Computed values

* tetragonal Ba-Pt-Zn compound BaPt2Zn2 in I4/mmm: r2SCAN meta-GGA ε′(633 nm) -0.53, imaginary part of the dielectric constant at a wavelength of 633 nm 14
* hexagonal Nb-Ni-Cu compound NbNiCu in P-6m2: r2SCAN meta-GGA ε′(633 nm) 7.2, imaginary part of the dielectric constant at a wavelength of 633 nm 26
* monoclinic cesium palladium telluride CsPdTe in C2/m: r2SCAN+rVV10 ε′(633 nm) 3.5, imaginary part of the dielectric constant at a wavelength of 633 nm 2.1
* monoclinic Sc6C2OS3 in C2/m: r2SCAN meta-GGA ε′(633 nm) 5.8, imaginary part of the dielectric constant at a wavelength of 633 nm 2.0
* orthorhombic scandium gallium germanide Sc2GaGe2 in Immm: r2SCAN meta-GGA ε′(633 nm) 0.63, imaginary part of the dielectric constant at a wavelength of 633 nm 20
* orthorhombic Y-Pd-Sn compound Y2PdSn4 in Amm2: r2SCAN meta-GGA ε′(633 nm) 1.4, imaginary part of the dielectric constant at a wavelength of 633 nm 23
* La2Zn in C2/m: r2SCAN meta-GGA ε′(633 nm) -14, imaginary part of the dielectric constant at a wavelength of 633 nm 24
* tetragonal Zr-Ta-W compound ZrTa2W in P4/mmm: r2SCAN meta-GGA ε′(633 nm) -1.2, imaginary part of the dielectric constant at a wavelength of 633 nm 22